First-principles data

compound & symmetry & system & theory & remark & result \\
\hline
Ta-Mo compound Ta$_{4}$Mo$_{3}$ & C2/m & (001) face, 14.1 Å film & DFT-r2SCAN & - & mean distance to the nearest neighbour 2.696 Å; distance between the film's outermost nuclei 12.88 Å; shortest distance between two atoms 2.602 Å \\
B1 Ba1 P1 Ru2 & I4mm & neutral Vac$_{B}$ defect, 25-atom cell, from the pure elements & TM & doubtful: it includes the strain energy of another functional's geometry & formation energy 3.06 eV \\
tetragonal zircon BVO & I4$_{1}$/amd & Mg$_{Bi}$ defect, 1 in 6 & DFT-HSE06 & - & computed widest gap near the Fermi level 3.216 eV; computed gap between filled and empty levels 0.000 eV \\
monoclinic wolframite scandium niobate & - & Ba$_{Sc}$ defect, 1 in 4 & DFT-r2SCAN & - & substitution energy 5.53 eV \\
Zr-Ag-Al compound ZrAgAl & P$\bar{6}$2m & (10$\bar{1}$0) face, 11.7 Å film & DFT-HSE06 & - & work function 3.63 eV \\
SrPt3P & C2/m & Pd substituting for Pt (12-fold site), 1 in 18 & BEEF-vdW & - & density of states within about 0.4 eV of the Fermi level 0.384 states/eV per atom \\
S2 Sb2 Te1 & R$\bar{3}$m & sheet, 1 layer & PBEsol+D3 & - & cleavage energy 0.56 J/m2 \\
N4 Si1 Sn1 Zn2 & Pmn2$_{1}$ & (110) face, 8.4 Å film & DFT-r2SCAN & - & computed smallest direct gap 0.926 eV \\
Ru-Rh-Al compound Ru$_{2}$RhAl$_{3}$ & P4/mmm & (110) face, 8.4 Å film & DFT-r2SCAN & - & surface energy 2.39 J/m2 \\
In3Al2P3Sb2 & Cm & (010) surface, 4.2 Å film & DFT-r2SCAN & - & surface energy 0.50 J/m2 \\
strontium titanium vanadium oxide SrTiVO$_{5}$ & C2/c & Rb$_{Sr}$ defect, 1 in 4 & DFT-r2SCAN & - & lattice constant c 7.224 Å \\
hafnium copper germanide HfCuGe$_{2}$ & P4/nmm & (101) face, 3.5 Å film & DFT-r2SCAN & - & density of states within about 0.2 eV of the Fermi level 0.511 states/eV per atom \\
Hf-Nb compound HfNb$_{11}$ & Cmmm & (010) face, 13.9 Å film & AM05 & doubtful: it includes the strain energy of another functional's geometry & surface energy 2.40 J/m2 \\
Hf-Ir compound HfIr$_{8}$ & I4/mmm & (100) face, 8.2 Å film & DFT-r2SCAN & - & density of states within about 0.2 eV of the Fermi level 1.255 states/eV per atom \\
hafnium tantalum tungsten carbide HfTaW$_{2}$C$_{4}$ & P$\bar{1}$ & - & DFT-PBEsol & - & volume 10.9 Å³/atom \\
Nb-Pt compound NbPt$_{3}$ & - & (100) film, about 9 Å thick & HSE03 & - & density of states within about 0.2 eV of the Fermi level 0.509 states/eV per atom \\